Calculated properties

Calculations on an O atom (bonded to 1 In and 3 Zn; 3.95 Å from the defect) at interstitial H (charge +1; as a hydroxyl; nearest metals Zn at 2.4 Å, In at 2.8 Å, In at 2.8 Å, In at 2.9 Å and In at 3.2 Å) in amorphous In-Zn oxide (In:Zn = 2:1) with HSE06 on r2SCAN geometries (remark: such values missed their lab check; a learned potential made the glass) yield a C_Q (e²qQ/h) of ¹⁷O of -1.61 MHz.
Calculations on the reaction AlH(CH3)2* → Al(CH3)2* + H* on Al-terminated RuAl(100) precovered with 3.1 (Cp) per nm² (1.61 nm² cell) with harmonic transition-state theory on optB88-vdW//rev-vdW-DF2 (remark: the same calculation in rev-vdW-DF2 missed its lab check on clean surfaces' barriers; any barrier to entering the layer is left out) yield a log₁₀ of the reaction probability per gas-surface collision at 300 °C, without blocking by the layer of -6.0.